Simulation summary

Calculations on a surface Ga atom (bonded to 3 O, and to O of the adsorbate; 1.3 Å below the adsorbate-free surface's top heavy atom) beside intact adsorbed O3 on a-InGaZnO4 (6.9 OH/nm²) (coverage 0.86 × 10¹⁴ cm⁻²) with PBEsol ΔSCF on r2SCAN+rVV10 geometries (remark: its lab check passed, but had no case like this; one small patch, and a learned potential made the glass; the surface is metastable, as it has a lower form; a bond of the surface opens) yield a ΔBE(Ga 2p3/2) vs. the substrate peak of 0.45 eV.